Calculated properties

Pd5Pt3Si (Imm2, orthorhombic) was studied in DFT-PBEsol (remark: doubtful: the cell and its end members may not have kept one structure), where its excess enthalpy over a mechanical mixture of I4/mmm Pd8Si and I4/mmm Pt8Si equals -8.332 meV atom⁻¹.
Substitutional Te on the Hg site (TeHg) in Cu2HgSiS4 (Pmn2_1, orthorhombic) (1 in 4) was studied in DFT-HSE06, where its unit-cell parameter a equals 7.694 Å, its cell length b equals 6.477 Å, its c lattice constant equals 6.388 Å, its average bond length at the dopant site (4 nearest neighbors) equals 2.707 Å and its per-atom volume change ΔV/V0 equals 1.800 %.
The (10-10) surface of Hf3Co2Au3 (P-62m) (12.0 Å film) was studied in DFT-PBEsol, where its WF equals 3.97 eV.
Within DFT-PBEsol, K2HfF6 (P-62m, hexagonal) is found to have a conduction-band effective mass of 0.61 mₑ.
A neutral vacancy on the Ga sublattice (VGa) (site 2 of 3) in Ba2ZnGa4Ge3 (P-4m2, tetragonal) (30-atom cell) was studied in DFT-HSE06, where its density of states N(E) averaged over approximately EF ± 0.4 eV equals 0.245 states/eV per atom.
ordered Hf1.5Zr0.5Ni2GaBi (C2, monoclinic) was studied in PET-OMat-S (machine-learned potential), where its Debye temperature from elastic constants equals 322.0 K.
A sheet of In2Ga2S3Se (Cm) (1 layer) was studied in r²SCAN+D3(BJ) (remark: doubtful), where its ionization energy equals 6.48 eV.
A (001)-cut slab of Pd2AuCu2 (about 9 Å thick ({110} on the underlying tetragonal axes), with Zn for the outermost Pd) was studied in HSEsol, where its density of states N(E) averaged over approximately EF ± 0.2 eV equals 0.292 states/eV per atom.
Within DFT-HSE06, a Zr3IrRh2Zn3(10-10) slab (P-62m, hexagonal) (12.6 Å film) is found to have a WF of 3.80 eV.
a Zr3Ti3SiAs2(10-10) slab (P-62m, hexagonal) (17.9 Å film) was studied in DFT (LDA) (remark: doubtful: it includes the strain energy of another functional's geometry), where its γ_surf equals 2.18 J/m2.
Substitutional Ta on the In site (TaIn) in roquesite (CuInS2) (1 in 8) was studied in DFT-PBEsol, where its ΔE_sub equals 1.09 eV.
A (0001)-cut slab of LaBr3 (about 11 Å thick, with Cl for the outermost Br) was studied in DFT (LDA), where its ionization energy equals 6.47 eV.
A neutral Li vacancy in LiF (Fm-3m) (32-atom cell) was studied in DFT-r2SCAN, where its total magnetization of the cell equals 1 Bohr magnetons and its maximum site-projected spin moment equals 0.094 Bohr magnetons.
Within DFT-HSE06, an ordered Ge0.4Si0.6(001) slab (C2/c, monoclinic) (6.2 Å film, hydrogen-capped) is found to have a conduction band minimum below the vacuum level of 2.79 eV.
Within DFT-HSE06, FePt5 (P-62m) is found to have a calculated band gap of 0.00 eV.
Within DFT-HSE06, an YMoN3(010) slab (Pmc2_1, orthorhombic) (11.8 Å film) is found to have a conduction band minimum below the vacuum level of 3.53 eV.
a BaMgH4(110) slab (Cmcm, orthorhombic) (7.9 Å film) was studied in DFT-HSE06, where its γ_surf equals 0.54 J/m2.
a RbHgF2Br(110) slab (P2_1/m, monoclinic) (7.8 Å film) was studied in DFT-r2SCAN, where its mean NN distance equals 2.346 Å, its extent of the slab's atomic coordinates along the surface normal equals 5.900 Å and its shortest interatomic contact equals 2.115 Å.
Within DFT-PBEsol, SrAgCuGe2 (I-4m2, tetragonal) is found to have an E_form of -0.37 eV/atom.
an Y2C(001) slab (Fd-3m, cubic) (7.7 Å film) was studied in DFT-r2SCAN, where its γ_surf equals 0.92 J/m2.
Within DFT-PBEsol, ordered Ta0.25Nb0.75Ni4Al (P-43m, cubic) is found to have a density of states N(E) averaged over approximately EF ± 0.4 eV of 0.881 states/eV per atom and a maximum zone-centre phonon frequency ω_max of the modelled cell of 427.9 1/cm.
Within DFT-r2SCAN, substitutional Al on the Sn site (AlSn) in PbSnS2 (R-3m, rhombohedral) (1 in 7) is found to have a ΔE_sub of -0.56 eV.
Within DFT-HSE06, a ZrPt2Si2(100) slab (P4/nmm, tetragonal) (3.9 Å film) is found to have a calculated band gap of 0.00 eV.
Within DFT-HSE06, the (110) surface of ZrPd2In (Fm-3m) (6.9 Å film) (remark: doubtful: it includes the strain energy of another functional's geometry) is found to have a γ_surf of 1.43 J/m2.
Within r²SCAN+D3(BJ), the (111) surface of L12 TaRh3 (Pm-3m) (8.9 Å film) is found to have a γ_surf of 3.14 J/m2.
Within v2-sregTM, a (110)-cut slab of RuPtP (about 8 Å thick, with Ni for the outermost Pt) is found to have a density of states N(E) averaged over approximately EF ± 0.2 eV of 0.579 states/eV per atom.
Substitutional Cl on the Se site (ClSe) (next to 1 Pt and 2 Sn) in Sn2PtSe6 (C2/m, monoclinic) (1 in 18) was studied in r²SCAN+rVV10, where its unit-cell parameter a equals 13.60 Å, its cell length b equals 3.802 Å, its c lattice constant equals 8.783 Å, its average bond length at the dopant site (3 nearest neighbors) equals 2.715 Å and its per-atom volume change ΔV/V0 equals -0.622 %.
Within r²SCAN+D3(BJ), a 2D slab of InSe2 (C2/m, monoclinic) (1 layer) is found to have an ionization energy of 5.88 eV.
B5P2AsSb2 (R3m) was studied in BLYP+D3(BJ), where its calculated band gap equals 0.64 eV.
Within DFT-r2SCAN, substitutional As on the S site (AsS) in Rb2TaSCl5 (I4mm, tetragonal) (1 in 4) is found to have a ΔE_sub of 3.30 eV.
Within HISS+SOC, a Ca2AuO2Br(11-20) slab (R-3m, rhombohedral) (3.8 Å film) is found to have a calculated smallest direct gap of 3.763 eV.
Within DFT-HSE06, a BaRh2Sb(10-10) slab (R-3m, rhombohedral) (3.9 Å film) (remark: doubtful: it includes the strain energy of another functional's geometry) is found to have a γ_surf of 1.14 J/m2.